Simulation summary

[r2SCAN+rVV10] WNi2 (Immm, orthorhombic), neutral W vacancy (V_W), 27-site supercell: density of states within about 0.4 eV of the Fermi energy = 0.650 states/eV per atom
[HISS] MgZn2WN4 (100) surface (I-42m, tetragonal), t_film = 7.0 Å: calculated Eg^dir = 1.477 eV